First-principles data

compound, symmetry, method, remark, specific surface energy [J/m2]
Cu2Be3O5(101), I-4m2, r²SCAN+U, may be polar, 1.38